Calculated properties

We ran PBE0-D3(BJ)//ωB97X-D3(BJ) on the protolytic elimination of HBr from SiBr4 + (CH3)2NNH2 to form SiBr3NHN(CH3)2 in the gas phase and found that its enthalpy change of the reaction at 298 K is 3.7 kJ/mol.
We ran r2SCAN+rVV10 on an adsorbed Na monomer on Si(100)-(2×1) with one H at each end of every surface dimer (remark: this method missed its lab check on barriers; may depend on the cell and k-mesh) and found that its adatom migration barrier for hopping in the most favourable direction is 0.076 eV and its hopping barrier in the direction with the second-lowest diffusion barrier is 0.370 eV.
When an interfacial N dangling bond backed by three Ga, with F added, in Si$_3$N$_4$ on the polar faces of GaN (depth 1.0 Å in the GaN, N-polar (000$\bar{1}$) face against Si$_3$N$_4$, interface 2) is calculated with hybrid DFT (HSE06) (remark: one site in one model; the passivant doesn't stay bonded at the defect; the defect moves or rebonds away from this site; its depth differs with its charge; this method missed its lab check), the 14N isotropic hyperfine interaction at the main spin-bearing atom, charge state -1 is 36.1 MHz.
When the Ba$_{\mathrm{Mg}}$ defect in cubic ordered Mg$_{0.125}$Zn$_{0.875}$Se (F$\bar{4}$3m, no. 216) (alloy with ordered site occupancies, growth conditions best suited to forming the defect, μ_Ba − μ_Ba(elemental) = -4.69 eV, μ_Mg − μ_Mg(elemental) = -2.86 eV) is calculated with r2SCAN with HSE06 band edges + a polaron self-interaction correction (remark: not converged with the cell's size; not checked against measurements), the defect formation energy of the +1 charge state for E$_F$ at the valence band edge is 2.06 eV.
We ran DFT (r2SCAN) on an O atom (bonded to 3 In and 1 Zn; to 2 In and 1 Zn without the defect; 3.81 Å from the defect) at an O vacancy holding one H (charge +1; as H on metal; the missing O was bonded to 4 In; nearest metals In at 2.0 Å, In at 2.5 Å, In at 2.6 Å, In at 3.4 Å and In at 4.2 Å) in amorphous oxide with a metal composition of In:Ga:Zn = 10:1:1 (remark: not checked against measurements; a learned potential made the glass; without the cell's charged background, about 0.2 eV higher per unit of positive charge; with the core hole its sign may differ) and found that its initial-state O 1s core-level binding energy shift relative to the O average in the defect-free film is 0.14 eV and its change in the atom's initial-state O 1s binding energy on introducing the defect is 0.12 eV.
We ran DD-r2SCAN on the (Y$_{\mathrm{La}}$–Y$_{\mathrm{La}}$) defect complex in A-lanthanum oxide (lowest-energy configuration for each charge state) (remark: not checked against measurements) and found that its relaxation volume of the defect with charge +1, electron chemical potential at the VBM is -11.3 Å3 and its Ω$_{rel}$ for q = +1 with E$_F$ at the conduction-band minimum is -10.8 Å3.
When a Zn atom (bonded to 3 O and 1 H; to 3 O without the defect; 1.72 Å from the defect) at two interstitial H from a split H2 (charge 0; as one H on metal and a hydroxyl; the metals nearest to either H are Zn at 1.7 Å, Zn at 1.7 Å, Zn at 2.3 Å, Zn at 2.4 Å and Zn at 2.6 Å) in non-crystalline In-Zn oxide of metal composition In:Zn = 1:5 is calculated with DFT (r2SCAN) (remark: such values missed their lab check; a learned potential made the glass), the nuclear quadrupole coupling constant C_Q of ⁶⁷Zn is 20.9 MHz and the quadrupolar asymmetry parameter η$_Q$ is 0.86.
When an extra Zn atom in amorphous SrTiO3 (charge +2, Fermi level at mid-gap, mean over cells' lowest sites) is calculated with HSE06 on r2SCAN geometries (remark: not checked against measurements; a learned potential made the glass), the solution energy relative to a free Zn atom is -2.28 eV.
When GaAlAs$_2$ (P-4m2) doped with magnesium to 6.8×10²⁰ cm⁻³ (6.25% of the aluminum sites) (ordered alloy phase, periodic dopants in the neutral charge state, undoped r2SCAN lattice vectors, spin-orbit effects omitted) is calculated with TASK on r2SCAN geometries (remark: the same calculation in HSE06 missed its lab check), the hole optical effective mass is 0.501 m_0 and the Drude plasma frequency is 1.37 eV.
When hydrogen interstitial (H_i) in a-In-Ga-Zn-O with In:Ga:Zn = 2:2:1 (model 2 (168 atoms/cell)) is calculated with DD-PBE0 + transition-state theory with r2SCAN prefactors (remark: a learned potential made the glass; the activation energy is too high, to judge by measurements), the log10 of the pre-exponential factor of the diffusion coefficient in cm²/s, q = +1, from 100 to 400 °C is -0.8.
When an N atom (bonded to N and C, and to Hf of the surface) of intact adsorbed benzotriazole on bare monoclinic HfO2(-111) (coverage 0.76 per nm²) is calculated with r2SCAN on r2SCAN+rVV10 geometries (remark: at best metastable, as a reacted form is lower), the ground-state Bader charge of N is -0.70 e.
When an O atom (bonded to 1 In, 1 Ga and 1 Zn; 2.72 Å from the defect) at an O vacancy (charge +2; the missing O was bonded to 1 In and 3 Zn; nearest metals Zn at 2.0 Å, Zn at 2.0 Å, In at 2.4 Å, Zn at 2.5 Å and Zn at 2.9 Å) in amorphous oxide with a metal composition of In:Ga:Zn = 1:3:6 is calculated with HSE06 on r2SCAN geometries (remark: such values missed their lab check; a learned potential made the glass), the ¹⁷O C_Q is 4.29 MHz.
When an additional Ar atom in a-TiN (over-barrier hopping only, averaged over simulation cells) is calculated with r2SCAN + harmonic transition-state theory (remark: not checked against measurements; the glass itself settled at a site, which makes this unsure; a most stable site has a host atom moved to another place, and a lower one may have been missed; mostly host atoms move at a saddle, so the prefactor is poor; leaves out a cell with no converged saddle; for H in metallic glasses such barriers are mostly above the measured ones; a learned potential made the glass; may be off by several orders of magnitude), the diffusion coefficient at 25 °C as log₁₀(D/(m²/s)) is -97.4, the diffusion coefficient at 100 °C as log₁₀(D/(m²/s)) is -79.3 and the diffusion coefficient at 400 °C as log₁₀(D/(m²/s)) is -47.2.
When the (C$_{\mathrm{Si}}$–C$_{\mathrm{Si}}$) defect complex in 4H-silicon carbide (P6$_3$mc, no. 186) (4H polytype, charge +1, spin 1/2, on the quasi-cubic site of Si and the quasi-cubic site of Si, about C1 symmetry, nucleus: Si with 4 C at 1.86 to 1.91 Å, 1.91 Å from the atom with the most spin) is calculated with r2SCAN on HSE06 geometries, the Voronoi spin population of the atom is 0.010 electrons.
When the Ru$_{\mathrm{i}}$ defect in alpha-alumina (R$\bar{3}$c, no. 167) (charge -1, spin 1/2, about C1 symmetry, nucleus: Al with 4 O at 1.78 to 2.00 Å and 1 Ru at 2.28 Å, 2.28 Å from the atom with the most spin) is calculated with hybrid DFT (HSE06) (remark: this charge is never the stable one; the isotropic part lacks core polarization), the ²⁷Al Fermi contact coupling A$_{iso}$ is -19.5 MHz and the axial part b of the aluminum-27 hyperfine interaction (A∥ = A$_{iso}$ + 2b) is 1.13 MHz.
When Mo on Ti's site in tetragonal SrTiO3 (I4/mcm) (charge +2, atom: Ti with 6 O at 1.93 to 1.98 Å, 5.5 Å from the defect) is calculated with DFT (r2SCAN), the ground-state Bader charge of Ti is 2.30 e and the change in Ti Bader charge relative to the perfect crystal is 0.01 e.
When an O atom in an interstitial site at the Σ11 (113) symmetric tilt grain boundary with tilt axis [1$\bar{1}$0] in fluorite CoSi$_2$ (most stable interstitial site that displaces no host atom, one solute atom per 0.94 nm²) is calculated with DFT (r2SCAN) (remark: not checked against measurements; it's nearly two separate defects in one place), the energy change on segregation from an interstitial site in bulk CoSi$_2$ (negative if energetically favourable) is -1.16 eV.
When an O vacancy near the interface of Al2SiO5 on GaN(0001) (1.1 Å into the amorphous Al2SiO5 from interface 2, the N face, (000-1), of GaN against Al2SiO5) is calculated with DFT (r2SCAN) (remark: one site in one model; a lower structure may be missing; the same calculation in HSE06 missed its lab check), the (+2/0) charge transition level above the VBM of GaN is 1.85 eV.
When the gas-phase abstraction Rh(MeCp)(chd) + F → Rh(cyclo[CH2CHCHCHCHCH])(MeCp) + HF (chd: 1,3-cyclohexadiene) is calculated with ωB97M-V//ωB97X-D3(BJ) (remark: this method missed its lab check on transition metals' reaction enthalpies), the enthalpy change of the reaction at 298 K is -222.3 kJ/mol, the Gibbs free energy of reaction at 100 °C and 1 bar is -233.3 kJ/mol, the Gibbs free energy of reaction at 200 °C and 1 bar is -236.3 kJ/mol, the Gibbs free energy of reaction at 300 °C and 1 bar is -239.3 kJ/mol and the Gibbs free energy of reaction at 400 °C and 1 bar is -242.3 kJ/mol.
We ran ωB97M-V//r2SCAN+rVV10 on the etch step HF(g) → F (on 1 Ga) + H (on 1 P) (HF splitting its H-F bond, starting over Ga and P) on clean GaP(110) surface (1.25 nm² surface cell) (remark: not checked against measurements) and found that its adsorption energy of the reactant in the initial state, negative when bound is -0.59 eV, its reaction energy relative to the separated reactants is -0.95 eV and its ΔE$_{rxn}$ for the same dissociation from isolated reactants to the lowest-energy product located (not necessarily the bonding shown in the equation) is -1.19 eV.
When outward F diffusion at the Si-terminated h-MoSi$_2$(10$\bar{1}$1) surface (9.8 F/nm² adlayer (7/cell), weakest-bound atom, 2.15–4.3 Å deep → subsurface ≤ 2.15 Å deep, most stable site of each range, rest on the surface) is calculated with BEEF-vdW on rescaled rev-vdW-DF2 geometries (remark: not checked against measurements; metastable, as a structure with a displaced host atom lies lower), the overall energy barrier without zero-point correction is 0.57 eV.
We ran rev-vdW-DF2 on the band of the Si-O stretch of O bonded to C and Si (mixed with the O-C stretch of CH3 bonded to O; motion of the slab's own bonds; 8 modes per cell) on α-cristobalite SiO$_2$(101) slab bearing 4.9 OCH$_3$ per square nanometer of surface (cell area 1.6 nm²) and found that its avg. bond length (stretching bonds) is 1.632 angstrom.
When rock-salt MgO with 2 Zn for Mg in 16 formula units (one quasi-random cell, stress-free) is calculated with DFT (LDA) (remark: not checked against measurements), the energy ΔE relative to a phase-separated mixture of 0.875 MgO (B1) and 0.125 ZnO (B4) is 21.8 meV per formula unit.
We ran HSE06 on r2SCAN geometries on a Ga atom (bonded to 5 O at 1.90 to 1.96 Å) (the lower in coupling of 2 such) in non-crystalline Ga-Zn oxide of metal composition Ga:Zn = 5:1 (pristine structure from quench run 4) (remark: such values missed their lab check; a learned potential made the glass) and found that its ⁷¹Ga C_Q is 5.4 MHz.